First-principles data

At the transition-state theory on HSE06-D3(BJ)//r2SCAN+rVV10 with a CCSD(T) cluster correction level, the reaction O-SiH3* + MeNH2 → O-SiH2(NHMe)* + H2 (co-reactant's ligand exchange; following O-H* + SiH3(NiPr2) → O-SiH3* + HNiPr2; the grafted Si is bonded to one O of the surface) on α-cristobalite SiO2(101) slab with 4.9 single Si–OH groups per square nanometer of surface (simulation box cross-sectional area: 1.63 nm2) (remark: r2SCAN+rVV10 missed its lab check on barriers; a higher saddle may lie on the way) shows a base-10 logarithm of the forward reaction rate constant (s⁻¹) from the adsorbed complex at 300 °C of -2.7 and a base-10 logarithm of the forward reaction rate constant (s⁻¹) from the adsorbed complex at 400 °C of -0.8.
At the transition-state theory on r2SCAN+rVV10 level, the etch step (*Si)GeCl3 + HF(g) + H2O(g) → *SiH + GeCl3F(g) + H2O(g) (HF breaking the last Ge-Si back bond, with H2O as the proton's relay) on Si(111) surface with each topmost Si atom bonded to one H atom (simulation box with 1.15 nm² in-plane area) (remark: this method missed its lab check on barriers) shows a log10 k (k in s⁻¹, reaction from the adsorbed state, 25 °C) of -30.7, a log10 k (k in s⁻¹, reaction from the adsorbed state, 250 °C) of -13.0 and a log10 k (k in s⁻¹, reaction from the adsorbed state, 600 °C) of -3.6.
According to transition-state theory on r2SCAN+rVV10, the etch step (*Ge)2(*GeH)GeH + H2O(g) → (*Ge)2GeH(OH) + *GeH2 (H2O breaking the Ge-Ge dimer bond) on H/Ge(100)-(2×1) with H-Ge-Ge-H dimers (simulation box with 1.28 nm² in-plane area) (remark: this method missed its lab check on barriers) has a log10 k (k in s⁻¹, reaction from the adsorbed state, 25 °C) of -11.2 and a log10 k (k in s⁻¹, reaction from the adsorbed state, 250 °C) of -1.4.
At the transition-state theory on HSE06-D3(BJ)//r2SCAN+rVV10 with a ωB97M-V cluster correction level, the etch step (*Ge)2(*GeH)Si(OH) + H2O(g) + H2O(g) → (*Ge)(*GeH)Si(OH)2 + *GeH + H2O(g) (H2O breaking the Si-Ge back bond, with a second H2O as the proton's relay) on Si0.5Ge0.5(100), with OH on each dimer's Si and H on its Ge, on alternate sides of the row (at the Si that starts bonded to O at 1.66, Ge at 2.39, Ge at 2.39 and Ge at 2.46 Å, whose 2.39 Å bond breaks, 1.22 nm² cell) (remark: r2SCAN+rVV10 missed its lab check on barriers; one random arrangement of the alloy) shows a log10 k (k in s⁻¹, reaction from the adsorbed state, 25 °C) of -15.7, a log10 k (k in s⁻¹, reaction from the adsorbed state, 250 °C) of -4.1 and a log10 k (k in s⁻¹, reaction from the adsorbed state, 600 °C) of 2.0.
At the transition-state theory on HSE06-D3(BJ)//r2SCAN+rVV10 level, the ligand transfer F* + Hacac → acac* + HF, which hands acac to a top Al atom (originally bonded to 3 N and 3 F) on AlN (0001) slab carrying 0.75 F per top Al (periodic surface cell, 1.33 nm² in area) (remark: r2SCAN+rVV10 missed its lab check on barriers; a bond has opened before the start, over an unknown barrier; the barrier may be largely the molecule's release from another site; the polar slab has an unscreened field; the products lie above the transition state) shows a log10 of the surface reaction rate constant in s⁻¹ at 150 °C, from the adsorbed state of 7.3, a log10 of the surface reaction rate constant in s⁻¹ at 250 °C, from the adsorbed state of 8.4 and a log10 of the surface reaction rate constant in s⁻¹ at 350 °C, from the adsorbed state of 9.1.
According to transition-state theory on r2SCAN+rVV10, the etch step SF4(g) → 2 F (each on 1 In) + SF2 (on 1 P) (SF4 breaking its S-F bond) on bare (110) facet of InP (periodic surface cell, 1.47 nm² in area) (remark: not checked against measurements; the saddle may be that of another motion) has a log10(k/s⁻¹) from the start of the reaction path at 25 °C of 10.8, a log10(k/s⁻¹) from the start of the reaction path at 250 °C of 11.4 and a log10(k/s⁻¹) from the start of the reaction path at 600 °C of 11.8.
At the transition-state theory on rev-vdW-DF2//r2SCAN+rVV10 level, the reaction O-H* + Ge2H6 → O-GeH3* + GeH4 (first ligand exchange; GeH3 = germyl) on hydroxylated monoclinic-phase HfO2(-111) at 2.3 terminal plus 2.3 bridging OH per nm² (simulation box cross-sectional area: 1.31 nm2) (remark: r2SCAN+rVV10 missed its lab check on barriers) shows a base-10 logarithm of the forward reaction rate constant (s⁻¹) from the adsorbed complex at 300 °C of 2.2 and a base-10 logarithm of the forward reaction rate constant (s⁻¹) from the adsorbed complex at 400 °C of 3.6.
According to transition-state theory on HSE06-D3(BJ)//r2SCAN+rVV10, the reaction N-Zr(NH2)(NMe2)2* + NH3 → N-Zr(NH2)2(NMe2)* + HNMe2 (co-reactant's ligand exchange; following N-H* + Zr(NMe2)4 → N-Zr(NMe2)3* + HNMe2 and then N-Zr(NMe2)3* + NH3 → N-Zr(NH2)(NMe2)2* + HNMe2; the grafted Zr is bonded to one NH and one NH2 of the surface) on β-Si3N4(0001) functionalized with 6.0 NH2 and 6.0 NH per square nanometer (simulation box cross-sectional area: 1.50 nm2) (remark: r2SCAN+rVV10 missed its lab check on barriers; the products lie above the transition state) has a base-10 logarithm of the forward reaction rate constant (s⁻¹) from the adsorbed complex at 300 °C of 6.8 and a base-10 logarithm of the forward reaction rate constant (s⁻¹) from the adsorbed complex at 400 °C of 7.7.